First-principles data

Crystal, Symmetry, System, Functional, Remark, Result
Cu3VSSe3, R3m, -, PBEsol, -, calculated band gap 0.8 eV
Ti3ZnAl, Cmcm, "(110) surface, 7.6 Å film", r²SCAN, -, work function 3.6 eV
La3Pd4Zn4, C2/m, "Li substituting for Pd (next to 3 La and 6 Zn), 1 in 12", SevenNet-l3i5 (machine-learned potential), -, substitution energy 1.2 eV
Sb8Te3, R-3m, "Nb at the Sb position (Nb_Sb) (site 2 of 4), 12.5% Nb", rVV10, -, density of states within about 0.4 eV of the Fermi level 0.576 states/eV per atom
NaF3, R-3m, "Cl at the F position (Cl_F) (4-fold site), 1 in 24", SevenNet-0 (machine-learned potential), -, substitution energy -0.3 eV
In2SeS, P2/m, "(100)-oriented surface, 13.9 Å film", HSE03+SOC, -, calculated band gap 0.0 eV
ZrRu, Cmcm, -, r2SCAN+rVV10, -, density of states within about 0.4 eV of the Fermi level 0.547 states/eV per atom
Co5CuGa4, P4/mmm, "(110)-oriented surface, 8.0 Å film", r²SCAN, -, net magnetic moment 0.7 μB/atom
SnSSe, P6_3mc, "Sb at the S position (Sb_S), 1 in 8", rVV10, doubtful: it relaxed to a cell whose proportions differ from the given one's by over 8%, substitution energy 1.5 eV
RbK3Sn2I12, P1, -, PBEsol, -, energy of mixing from K2SnI6 and Rb2SnI6 in the P21/c structure 1.085 meV/atom
HgZn4S4Se, Imm2, -, PBEsol, -, lowest optical phonon at the zone centre (negative if imaginary) 28.83 cm⁻¹
Hf2ZrInC, P4/mmm, "neutral H interstitial (H_i), 30-atom cell, from the pure elements", PET-OMat-S (machine-learned potential), -, formation energy -0.1 eV
Ag2La4HgSn, Pmmm, "Sb substituting for Sn, 1 in 4", PBEsol, -, density of states within about 0.4 eV of the Fermi level 0.946 states/eV per atom
HfPdSi2, Pmc21, "(010) surface, 20.9 Å film", EV93, -, density of states within about 0.2 eV of the Fermi level 0.562 states/eV per atom
Ca2NbN3, C2/c, "(001)-oriented surface, 5.3 Å film", HSE06, -, calculated smallest direct gap 2.779 eV
NiCu4, I4/mmm, "neutral Cu vacancy defect (Vac_Cu) (next to 8 Cu and 4 Ni), 25-atom cell, Ni-rich", LDA, doubtful: it includes the strain energy of another functional's geometry, formation energy 1.7 eV